First-principles data

Within LAK on r2SCAN geometries, an In atom (neighbours O at 2.06, 2.14, 2.14 and 2.27 Å; H at 1.81 Å; nearest metal Zn at 3.00 Å; 1.81 Å from the defect) at an O vacancy holding one H (charge 0; as H on metal; the missing O was bonded to 3 In; nearest metals In at 2.1 Å, In at 2.2 Å, In at 2.8 Å, In at 3.5 Å and Zn at 3.6 Å) in amorphous In-Zn mixed oxide with a molar In-to-Zn ratio of 1:5 (remark: a learned potential made the glass; it may ionize in a larger cell; this form is never the stable one in HSE06) is found to have a s-like net spin within the atom's PAW radius of -0.002 electrons, an atomic p spin population (PAW sphere) of 0.003 electrons and a n$_d$↑ − n$_d$↓ in the atom's PAW sphere of 0.003 electrons.

A Ga atom (neighbours O at 1.84, 1.86 and 2.16 Å; nearest metal Zn at 2.99 Å; 2.95 Å from the defect) with the most spin in its sphere at an O vacancy with one H 3.6 Å away (charge 0; as H on metal; the missing O was bonded to 1 In, 2 Ga and 1 Zn; the metals nearest to the vacant site are Ga at 1.8 Å, Zn at 2.7 Å, Ga at 3.0 Å, Ga at 3.4 Å and Ga at 3.7 Å) in amorphous InGaZnO4 of low density (4.75 g/cm³) was studied in LAK on r2SCAN geometries (remark: a learned potential made the glass; this form is never the stable one in HSE06), where its s-like net spin within the atom's PAW radius equals 0.215 electrons, its atomic p spin population (PAW sphere) equals 0.112 electrons and its n$_d$↑ − n$_d$↓ in the atom's PAW sphere equals 0.003 electrons.

An O atom (neighbours Ga at 1.86 Å (which has 3 O), Zn at 2.01 Å (4 O), Zn at 2.04 Å (4 O), Zn at 2.06 Å (4 O); H at 2.14 Å; 2.14 Å from the defect) at an O vacancy with one H 3.4 Å away (charge 0; as H on metal; the missing O was bonded to 2 Ga and 1 Zn; the metals nearest to the vacant site are Ga at 1.3 Å, Ga at 2.0 Å, Zn at 2.6 Å, Zn at 3.1 Å and Zn at 3.4 Å) in amorphous In-Ga-Zn oxide (In:Ga:Zn = 1:1:2) was studied in LAK on r2SCAN geometries (remark: a learned potential made the glass; this form is never the stable one in HSE06), where its s-like net spin within the atom's PAW radius equals 0.005 electrons and its atomic p spin population (PAW sphere) equals 0.068 electrons.

Within r²SCAN, an In atom (neighbours O at 2.06, 2.15, 2.21 and 2.27 Å; H at 2.25 Å; nearest metal In at 3.03 Å; 2.02 Å from the defect) with the most spin in its sphere at an O vacancy holding one H (charge 0; as H on metal; the missing O was bonded to 3 In and 1 Zn; nearest metals In at 2.0 Å, In at 2.1 Å, In at 2.4 Å, Zn at 2.5 Å and Zn at 3.5 Å) in amorphous In-Ga-Zn-O (In:Ga:Zn = 2:1:1) (remark: a learned potential made the glass; it may ionize in a larger cell; this form is never the stable one in HSE06) is found to have a s-like net spin within the atom's PAW radius of 0.071 electrons, an atomic p spin population (PAW sphere) of 0.051 electrons and a n$_d$↑ − n$_d$↓ in the atom's PAW sphere of 0.008 electrons.

Within LAK on r2SCAN geometries, a Zn atom (neighbours O at 1.92, 1.98 and 2.03 Å; nearest metal Ga at 2.62 Å; 2.28 Å from the defect) at an O vacancy holding one H (charge 0; as H on metal; the missing O was bonded to 1 In, 1 Ga and 1 Zn; nearest metals Zn at 2.3 Å, Ga at 2.4 Å, In at 2.6 Å, Ga at 2.9 Å and Zn at 3.1 Å) in amorphous In-Ga-Zn-O (In:Ga:Zn = 1:4:1) (remark: a learned potential made the glass; this form is never the stable one in HSE06) is found to have a s-like net spin within the atom's PAW radius of 0.046 electrons, an atomic p spin population (PAW sphere) of 0.049 electrons and a n$_d$↑ − n$_d$↓ in the atom's PAW sphere of 0.010 electrons.

An H atom (neighbours Ga at 1.70 Å (which has 4 O), Ga at 1.71 Å (2 O); nearest O at 2.37 and 2.58 Å) at an O vacancy holding one H (charge 0; as H on metal; the missing O was bonded to 3 Ga; nearest metals Ga at 1.9 Å, Ga at 2.2 Å, Ga at 2.3 Å, Ga at 3.0 Å and Ga at 3.5 Å) in Ga$_2$O$_3$ in the amorphous phase was studied in HSE06 on r2SCAN geometries (remark: a learned potential made the glass; this form is never the stable one in HSE06), where its s-like net spin within the atom's PAW radius equals 0.024 electrons.

An O atom (neighbours Ga at 1.89 Å (which has 5 O), Ga at 1.90 Å (3 O), Zn at 1.95 Å (4 O); 2.78 Å from the defect) at an O vacancy (charge +1; the missing O was bonded to 1 Ga and 2 Zn; nearest metals Ga at 1.6 Å, Zn at 1.9 Å, Zn at 2.1 Å, Ga at 2.9 Å and Zn at 3.4 Å) in amorphous Ga-Zn mixed oxide with a molar Ga-to-Zn ratio of 1:2 was studied in LAK on r2SCAN geometries (remark: a learned potential made the glass; this form is never the stable one in HSE06), where its s-like net spin within the atom's PAW radius equals 0.007 electrons and its atomic p spin population (PAW sphere) equals 0.051 electrons.

An In atom (neighbours O at 2.07, 2.11, 2.13, 2.17, 2.19 and 2.47 Å; nearest metal In at 3.23 Å; 5.08 Å from the defect) at an O vacancy with one H 2.0 Å away (charge 0; as H on metal; the missing O was bonded to 3 In and 1 Zn; the metals nearest to the vacant site are In at 1.9 Å, Ga at 1.9 Å, In at 2.5 Å, In at 3.0 Å and Zn at 3.0 Å) in amorphous In-Ga-Zn-O (In:Ga:Zn = 4:1:1) was studied in r²SCAN (remark: a learned potential made the glass; the structure isn't a minimum in HSE06; it may ionize in a larger cell; this form is never the stable one in HSE06), where its s-like net spin within the atom's PAW radius equals 0.001 electrons, its atomic p spin population (PAW sphere) equals 0.000 electrons and its n$_d$↑ − n$_d$↓ in the atom's PAW sphere equals 0.000 electrons.

A Ga atom (neighbours O at 1.82, 1.83, 1.85 and 1.89 Å; nearest metal In at 3.01 Å; 4.78 Å from the defect) at an O vacancy holding one H (charge 0; as H on metal; the missing O was bonded to 1 In and 2 Ga; nearest metals Ga at 1.8 Å, Ga at 2.0 Å, In at 2.4 Å, Zn at 3.3 Å and In at 3.6 Å) in amorphous In-Ga-Zn oxide (In:Ga:Zn = 1:3:2) was studied in LAK on r2SCAN geometries (remark: a learned potential made the glass; this form is never the stable one in HSE06), where its s-like net spin within the atom's PAW radius equals 0.002 electrons, its atomic p spin population (PAW sphere) equals 0.000 electrons and its n$_d$↑ − n$_d$↓ in the atom's PAW sphere equals 0.002 electrons.

An In atom (neighbours O at 2.11, 2.14, 2.20 and 2.53 Å; nearest metal In at 3.30 Å; 2.01 Å from the defect) with the most spin in its sphere at an O vacancy holding one H (charge 0; as H on metal; the missing O was bonded to 2 In and 1 Ga; nearest metals In at 2.0 Å, Ga at 2.2 Å, Ga at 2.9 Å, In at 3.3 Å and In at 3.6 Å) in amorphous In-Ga mixed oxide with a molar In-to-Ga ratio of 3:1 was studied in HSE06 on r2SCAN geometries (remark: a learned potential made the glass; it may ionize in a larger cell; this form is never the stable one in HSE06), where its s-like net spin within the atom's PAW radius equals 0.240 electrons, its atomic p spin population (PAW sphere) equals 0.064 electrons and its n$_d$↑ − n$_d$↓ in the atom's PAW sphere equals -0.001 electrons.

Within r²SCAN, an O atom (neighbours Zn at 1.98 Å (which has 4 O), Ga at 2.04 Å (5 O), In at 2.12 Å (5 O), In at 2.25 Å (6 O); 5.03 Å from the defect) at an O vacancy holding one H (charge 0; as H on metal; the missing O was bonded to 1 In and 2 Ga; nearest metals Ga at 1.7 Å, In at 2.2 Å, Ga at 2.4 Å, Ga at 3.4 Å and Ga at 3.8 Å) in amorphous In-Ga-Zn-O (In:Ga:Zn = 2:3:1) (remark: a learned potential made the glass; this form is never the stable one in HSE06) is found to have a s-like net spin within the atom's PAW radius of 0.008 electrons and an atomic p spin population (PAW sphere) of 0.071 electrons.

A Ga atom (neighbours O at 1.79, 1.85 and 1.87 Å; H at 1.64 Å; nearest metal Zn at 3.01 Å; 1.64 Å from the defect) at an O vacancy holding one H (charge 0; as H on metal; the missing O was bonded to 2 Ga and 1 Zn; nearest metals Ga at 1.7 Å, Ga at 1.9 Å, Zn at 2.3 Å, Zn at 3.0 Å and Zn at 3.3 Å) in amorphous Ga-Zn mixed oxide with a molar Ga-to-Zn ratio of 1:1 was studied in HSE06 on r2SCAN geometries (remark: a learned potential made the glass; it may ionize in a larger cell; this form is never the stable one in HSE06), where its s-like net spin within the atom's PAW radius equals 0.035 electrons, its atomic p spin population (PAW sphere) equals 0.049 electrons and its n$_d$↑ − n$_d$↓ in the atom's PAW sphere equals 0.006 electrons.

An H atom (neighbours Ga at 1.68 Å (which has 2 O), Zn at 1.91 Å (4 O); nearest O at 2.64 and 2.94 Å) at an O vacancy holding one H (charge 0; as H on metal; the missing O was bonded to 1 In, 1 Ga and 1 Zn; nearest metals Ga at 2.1 Å, Zn at 2.2 Å, In at 2.5 Å, Zn at 3.0 Å and Zn at 3.5 Å) in amorphous In-Ga-Zn oxide (In:Ga:Zn = 4:2:3) was studied in r²SCAN (remark: a learned potential made the glass; it may ionize in a larger cell; this form is never the stable one in HSE06), where its s-like net spin within the atom's PAW radius equals 0.025 electrons.

Within r²SCAN, an In atom (neighbours O at 2.09, 2.12, 2.14 and 2.19 Å; H at 2.35 Å; nearest metal Zn at 3.11 Å; 2.16 Å from the defect) at an O vacancy holding one H (charge 0; as H on metal; the missing O was bonded to 2 In and 1 Zn; nearest metals In at 2.1 Å, In at 2.2 Å, Zn at 2.8 Å, In at 3.5 Å and Zn at 3.7 Å) in amorphous In-Zn mixed oxide with a molar In-to-Zn ratio of 2:1 (remark: a learned potential made the glass; it may ionize in a larger cell; this form is never the stable one in HSE06) is found to have a s-like net spin within the atom's PAW radius of 0.006 electrons, an atomic p spin population (PAW sphere) of 0.003 electrons and a n$_d$↑ − n$_d$↓ in the atom's PAW sphere of 0.002 electrons.

Within LAK on r2SCAN geometries, a Zn atom (neighbours O at 1.94, 1.95 and 2.00 Å; nearest metal Zn at 2.51 Å; 2.19 Å from the defect) at an O vacancy holding one H (charge 0; as H on metal; the missing O was bonded to 5 Zn; nearest metals Zn at 2.0 Å, Zn at 2.2 Å, Zn at 2.2 Å, Zn at 2.4 Å and Zn at 2.5 Å) in amorphous Ga-Zn oxide (Ga:Zn = 1:5) (remark: a learned potential made the glass; it may ionize in a larger cell; this form is never the stable one in HSE06) is found to have a s-like net spin within the atom's PAW radius of 0.051 electrons, an atomic p spin population (PAW sphere) of 0.046 electrons and a n$_d$↑ − n$_d$↓ in the atom's PAW sphere of 0.015 electrons.

Within LAK on r2SCAN geometries, an O atom (neighbours In at 2.10 Å (which has 4 O), In at 2.14 Å (6 O), In at 2.17 Å (5 O), In at 2.52 Å (6 O); 2.51 Å from the defect) at an O vacancy with one H 3.3 Å away (charge 0; as H on metal; the missing O was bonded to 3 In; the metals nearest to the vacant site are In at 1.6 Å, In at 2.1 Å, In at 2.4 Å, In at 3.1 Å and In at 3.8 Å) in amorphous In2O3 (remark: a learned potential made the glass; this form is never the stable one in HSE06) is found to have a s-like net spin within the atom's PAW radius of 0.007 electrons and an atomic p spin population (PAW sphere) of 0.060 electrons.